{"formula": "AsCa3O6", "sg": "Cmc21", "xc": "HSE06", "max abs(m) in O atomic spheres [Bohr magnetons]": 0.46}
{"formula": "IrRh5Zn4", "sg": "P4/mmm", "xc": "r²SCAN", "hyperbolic bandwidth [eV]": 0.00, "absorptive part ε_2 of the interband dielectric function averaged from 800 to 2500 nm": 61}
{"formula": "perovskite thulium chromite", "xc": "r2SCAN+U", "hole eff. mass (a direction) [m₀]": 3.4, "hole effective mass along the c axis [m₀]": 3.9, "b-axis hole effective mass [m₀]": 4.2}
{"formula": "C16H13BF2O3", "sg": "P-1", "xc": "r2SCAN+rVV10", "main component V_zz of the EFG tensor at B [×10²¹ V/m²]": 0.32, "B-site field-gradient asymmetry parameter": 0.44, "B quadrupolar coupling constant C_Q (absolute value) [MHz]": 0.316, "B NQR frequency ν_NQR (highest line) [MHz]": 0.163}
{"formula": "La2Pd8As", "sg": "Amm2", "xc": "r²SCAN", "density of states at the Fermi level [per eV per atom]": 0.41}
{"formula": "AlFe2InRh4", "sg": "P4/mmm", "xc": "r²SCAN", "main component V_zz of the EFG tensor at Al [×10²¹ V/m²]": -0.05, "Al-site field-gradient asymmetry parameter": 0.00, "Al quadrupolar coupling constant C_Q (absolute value) [MHz]": 0.193, "Al NQR frequency ν_NQR (highest line) [MHz]": 0.058}
{"formula": "As2CNTi4", "sg": "P-3m1", "xc": "r²SCAN", "As 4p orbital occupancy per atom": 3.7, "mean energy of the filled arsenic 4p states measured from the Fermi level [eV]": -3.39, "N 2p orbital occupancy per atom": 4.2, "mean energy of the filled nitrogen 2p states measured from the Fermi level [eV]": -5.20}
{"formula": "Mg3Al5", "sg": "P63/mmc", "xc": "r²SCAN", "mean atomic volume [A^3/atom]": 19.6}